crystal  symmetry  functional  remark  bulk modulus [GPa]  observed
ordered WS1.5Te0.5  Pmn21  r²SCAN+D3(BJ)  -  55  -
AgBiO2  Pmc21  PBE  -  45  -
Mo6C5  C2/m  SevenNet-l3i5 (machine-learned potential)  -  251  -
zinc blende CdO  -  PBE  -  92  CdO (Fm-3m): bulk modulus 140 GPa
Mg2Cd2TeSe3  C2  PET-OMat-S (machine-learned potential)  -  42  -
Cd2Zn2TeSe3  R3m  Stillinger-Weber (force field)  -  60  -
YTaGa6  I4mm  PET-MAD-S 1.6 (machine-learned potential)  doubtful: it relaxed to a cell whose proportions differ from the given one's by over 8%  87  -
Ca2AgZn  Amm2  PET-MAD-S 1.6 (machine-learned potential)  -  36  -